(001)-oriented anatase TiO2 after surface hydroxylation (4.7 × 10¹⁴ terminal OH groups/cm²), Xe atom (bonded to 2 F) of intact adsorbed XeF2, areal coverage of 0.78 per square nanometer
functional: r²SCAN on r²SCAN+rVV10 geometries
remark: the real surface's full reconstruction is left out; at best metastable, as a reacted form is lower; less sure, as electrons probably drifted into a level that the hole pulls down
Bader charge on Xe in the core-hole state, including the charge of the hole: 1.51 e
core-hole-induced increase in the adsorbate's Bader electron count (overestimates CT): 0.44

Pt(111) (clean surface), Xe atom (bonded to Pt of the surface) of reacted XeF2 (split into Xe (on Pt) and 2 × F (on Pt)), areal coverage of 0.94 per square nanometer
functional: r²SCAN on r²SCAN+rVV10 geometries
remark: other products may be lower
ground-state Bader charge of Xe: 0.15 e
Bader charge on Xe in the core-hole state, including the charge of the hole: 0.86 e
core-hole-induced increase in the adsorbate's Bader electron count (overestimates CT): 0.39

GeS2 glass, one Xe atom, at one cell's bottleneck, in a ring of 12 Ge and 12 S atoms, centred 2.73 Å from the nearest atom of the undisturbed glass, closest contact Xe to S 3.35 Å, at the transition state
functional: r²SCAN+rVV10
remark: a learned potential made the glass; the top is approximate, as no saddle converged
Bader effective charge of xenon: 0.02 e
maximum atomic displacement of the glass: 0.73 Å
energy cost of deforming the glass: 0.47 eV